Simulation summary

Compound & Space group & Case & Method & Distance from N to its nearest atom (at the core, charge 0) [Å] & Löwdin charge of N (at the core, charge 0) [e] & Hirshfeld moment of N (at the core, charge 0) [μB] & Distance of its best site from the core's centre (charge 0) [Å] & Excess Voronoi volume of its best site in the clean core (charge 0) [%] \\
\hline
SiC & P6_3mc, No. 186 & interstitial nitrogen at the basal 90° Shockley partial with an carbon core, 4H polytype, Burgers vector 1/3⟨1-100⟩, line along ⟨11-20⟩, glide plane (0001), core structure: glide set, with the double-period reconstruction, one defect per 12.3 Å of line & r2SCAN & 1.43 & -0.72 & 0.07 & 0.4 & -0.8 \\